First-principles data

PBEsol run on alpha-quartz silicon dioxide(0001) surface (P3_221, no. 154), d_slab = 7.4 Å finished: ionisation energy = 8.47 eV [observed: SiO2 (amorphous): ionisation energy 9.4 eV]